At the PBEsol level, Ca2CdTe2S in Immm shows a hole mass (harmonic mean over directions) of 0.456 m_e, a shear modulus (Hill average) of 24.81 GPa, a Young's modulus (Hill average) of 63.38 GPa, a Poisson's ratio (Hill average) of 0.277 and a longitudinal speed of sound in a polycrystal of 4.072 km/s.
At the HLE16 level, Rb2PdF6 in P-3m1 (remark: doubtful) shows a hole mass (harmonic mean over directions) of 7.729 m_e.
According to r2SCAN+D4, La4Ba2S7O in No. 160 has a hole mass (harmonic mean over directions) of 1.544 m_e.
At the HSE06+D3(BJ) level, SnSi3S4Te4 in No. 1 shows a hole mass (harmonic mean over directions) of 1.365 m_e and an energy of mixing from SiSTe and SnSTe in the P21/c structure of 1.530 meV/atom.
According to HLE16, Ge3N2O3 in No. 63 (remark: doubtful) has a hole mass (harmonic mean over directions) of 1.010 m_e.
According to r2SCAN, ZnHg2Cd2Te5 in No. 44 has a hole mass (harmonic mean over directions) of 0.116 m_e.
At the HSE06 level, Ti2LaCsO6 in No. 12 (remark: doubtful) shows a hole mass (harmonic mean over directions) of 1.147 m_e.
At the r2SCAN+D3(BJ) level, SiGeS4 in I41/a shows a hole mass (harmonic mean over directions) of 0.939 m_e, a highest zone-centre vibration of the computed cell of 595.5 cm⁻¹ and an energy of mixing from GeS2 and SiS2 in the P42/nmc structure of -4.088 meV/atom.
At the PBEsol level, MoHgSr2O6 in No. 87 (remark: doubtful) shows a hole mass (harmonic mean over directions) of 2.231 m_e.
According to PBEsol, CuCNTe in P63mc has a hole mass (harmonic mean over directions) of 0.343 m_e, a shear modulus (Hill average) of 14.23 GPa, a Young's modulus (Hill average) of 38.43 GPa, an elastic constant C11 of 52.18 GPa and an elastic constant C12 of 28.73 GPa.
At the BLYP level, AlGa2PAs2 in I-4m2 shows a hole mass (harmonic mean over directions) of 0.171 m_e.
At the TM level, GaAl4As2Sb3 in I-4m2 shows a hole mass (harmonic mean over directions) of 0.204 m_e.
At the AM05 level, ZnCaBaCs2Se4 in No. 8 (remark: doubtful) shows a hole mass (harmonic mean over directions) of 1.221 m_e.
At the PBEsol level, AlLuY2S6 in No. 146 shows a hole mass (harmonic mean over directions) of 0.512 m_e, a shear modulus (Hill average) of 29.08 GPa, a Young's modulus (Hill average) of 77.61 GPa, an elastic constant C11 of 125.1 GPa and an elastic constant C12 of 73.35 GPa.
At the mBJ level, CuKF2 in No. 166 (remark: doubtful) shows a hole mass (harmonic mean over directions) of 5.643 m_e.
At the PBEsol level, NaSbO2 in No. 15 shows a hole mass (harmonic mean over directions) of 0.854 m_e, a shear modulus (Hill average) of 23.36 GPa, a Young's modulus (Hill average) of 58.79 GPa, a Poisson's ratio (Hill average) of 0.259 and a longitudinal speed of sound in a polycrystal of 3.843 km/s.
According to PBEsol+D3, AlGaAs2O8 in I-4m2 has a hole mass (harmonic mean over directions) of 1.799 m_e and a highest zone-centre vibration of the computed cell of 876.4 cm⁻¹.
At the WC level, CdMg2TeSe2 in No. 4 shows a hole mass (harmonic mean over directions) of 0.440 m_e and an energy of mixing from Mg2CdTe3 and Mg2CdSe3 in the Cmc21 structure of 9.780 meV/atom.
According to LDA, Li2HgGeS2Se2 in C2 (remark: doubtful) has a hole mass (harmonic mean over directions) of 0.427 m_e.
According to LDA (VWN), half-Heusler PtHfGe has a hole mass (harmonic mean over directions) of 0.303 m_e.
At the PBEsol level, Ba2AuP in Fm-3m shows a hole mass (harmonic mean over directions) of 0.214 m_e, a shear modulus (Hill average) of 24.99 GPa, a Young's modulus (Hill average) of 62.99 GPa, an elastic constant C11 of 84.54 GPa and an elastic constant C12 of 23.43 GPa.
At the LDA level, ZnCuAgSiTe4 in No. 82 shows a hole mass (harmonic mean over directions) of 0.152 m_e.
According to r2SCAN, GaIn4P4As in No. 44 has a hole mass (harmonic mean over directions) of 0.162 m_e.
At the r2SCAN level, Al2CaTe4 in No. 97 shows a hole mass (harmonic mean over directions) of 0.510 m_e.
At the HSE06 level, Ge5SSe2Te2 in R3m (remark: doubtful) shows a hole mass (harmonic mean over directions) of 0.043 m_e.
At the r2SCAN+rVV10 level, Li4Cs4PoTe3 in No. 107 shows a hole mass (harmonic mean over directions) of 0.748 m_e.
According to LDA (VWN), RbIrS2 in P-3m1 has a hole mass (harmonic mean over directions) of 0.901 m_e.
At the HLE17 level, Sc2Se3 in No. 11 shows a hole mass (harmonic mean over directions) of 0.570 m_e.
According to r2SCAN, SrLi2Ag2P2 in No. 166 has a hole mass (harmonic mean over directions) of 0.303 m_e.
According to r2SCAN, ZnCdMg2O4 in No. 8 has a hole mass (harmonic mean over directions) of 1.004 m_e.
At the r2SCAN+D3(BJ)+SOC level, HgBaSe2 in No. 38 shows a hole mass (harmonic mean over directions) of 0.690 m_e.
According to LDA, InTlCs2Te2 in No. 6 (1 + 1 superlattice) has a hole mass (harmonic mean over directions) of 0.770 m_e.